DFT results

| Compound | Symmetry | Case | Theory | Remark | Result |
|---|---|---|---|---|---|
| the reaction Al(EtCp)I* → AlI* + (EtCp)* on Al/Ir-terminated IrAl(110) | - | - | RPBE//rev-vdW-DF2 | - | activation barrier from the adsorbed reactant 0.11 eV |
| wurtzite GaN | No. 186 | V_Ga-B_Ga complex, charge -1, spin 1, about C1 symmetry, nucleus: N with 1 B at 1.60 Å and 2 Ga at 1.99 to 2.00 Å, with the most spin | DFT-HSE06 | - | principal ¹⁴N hyperfine value (smallest in size) -1.04 MHz; principal ¹⁴N hyperfine value (middle in size) -1.67 MHz; principal ¹⁴N hyperfine value (largest in size) 57.8 MHz; core-polarization part of the isotropic ¹⁴N hyperfine coupling -20.2 MHz |
| zincblende AlAs | - | Cuᵢ | DFT-HSE06 | - | distance from the Cu atom to its nearest neighbour, As (charge +1) 2.47 Å |
| product complex (PC) for the ligand exchange MoO₂I₂(g) + AlH₃(g) → MoH(O)₂I(g) + AlH₂I(g) | - | singlet state | ωB97X-D3(BJ) | - | Al-I distance (bond that the reaction forms) 2.72 Å; Al-I Mayer bond order (bond that the reaction forms) 0.45 |
| bare Ru(0001) vs. a-TiO₂ (4.1 OH/nm²) | - | initial uptake of tricarbonyl(trimethylenemethane)ruthenium after the inhibitor 3-hexyne (100 Pa; a full layer wherever it stays), precursor pressure of 10 Pa | transition-state theory on r2SCAN+rVV10 (no better than guessing on published processes) | this method missed its lab check on sticking probabilities; first steps on ideal surfaces, not a film's selectivity; one patch of a glass that a learned potential made; this approach missed its lab check on selectivity; uptake on Ru(0001) is rough; uptake on TiO2 is rough | log10 of the uptake rate on Ru(0001) over that on TiO2 (250 °C) -10.3 |
| vacuum-separated HfO₂ (100) slab containing 8 cation planes and constructed from the non-centrosymmetric orthorhombic structure (space group Pca2_1) | - | polar c axis, coverage of 2 H₂O per 25 Å² on each face | r2SCAN+rVV10 | not checked against measurements | spacing between cation layers 1 and 2 (counted from the surface, mean of both faces) 2.635 Å; spacing between cation layers 2 and 3 (counted from the surface, mean of both faces) 2.617 Å; spacing between cation layers 3 and 4 (counted from the surface, mean of both faces) 2.615 Å; spacing between cation layers 4 and 5 (counted from the surface, mean of both faces) 2.614 Å |
| monoclinic InGaZnO₄ | No. 10 | V_Zn-Hf_In complex, Ga and Zn ordered in rows, charge 0, spin 1/2, on the In site with 6 O at a mean 2.19 Å, about C1 symmetry, nucleus: Hf with 7 O at 2.00 to 2.44 Å, part of the defect, 4.31 Å from the atom with the most spin | PBEsol on HSE06 geometries | this charge is never the stable one; the isotropic part lacks core polarization | isotropic ¹⁷⁷Hf hyperfine coupling a -2.22 MHz; axial ¹⁷⁷Hf hyperfine coupling b (A∥ = a + 2b) 0.18 MHz |
| dissociative electron attachment to gas-phase RhI producing Rh⁻ and I | - | - | ωB97M-V//ωB97X-D3(BJ) | not checked against measurements; includes a large, rough spin-orbit shift; an atom's spin-orbit lowering may be too small | thermochemical threshold energy at 0 K 1.74 eV |
| aniline adsorbed on Si(111), with one CH3 on each top Si atom | - | coverage 0.87 per nm², intact | RPBE-D3//r2SCAN+rVV10 | not checked against measurements | adsorption energy (negative if bound) -0.40 eV |
| gas-phase CF₃⁺ formation via e⁻ + CF₃SO₃H → SO₂(OH) + CF₃⁺ + 2e⁻ | - | parent molecule: trifluoromethanesulfonic acid | B2GP-PLYP-D3(BJ)//ωB97X-D3(BJ) | not checked against measurements | thermochemical threshold energy at 0 K 11.83 eV |
| GeH(GeH₃)F-H oxidation at the Ge-H bond (Ge cluster model, oxidant: H₂O₂, solvent: water) | - | concerted oxidation pathway, an alternative to the lowest one located, 3 additional explicit waters, etchant concentration 1 mol/L | r2SCAN-D4/SMD//B3LYP-D4 | this method missed its lab check; ωB97M-V's barriers for Ge and SiGe are far above those from measured etch rates | Gibbs energy barrier at 25 °C (largest rise from the reactants or any minimum reached first) 92.7 kJ/mol |
| polar orthorhombic (Pca21) Hf₀.₅Zr₀.₅O₂ with Ti on 6.25% of the cation sites | - | in-plane lattice fixed to the polar phase's (111) plane at -2% biaxial strain, most stable orientation of this phase, one Hf₁₅Zr₁₅Ti₂O₆₄ special quasirandom structure | r2SCAN+rVV10 | - | effective coordination number of O 3.4; mean bond length of O 2.113 Å |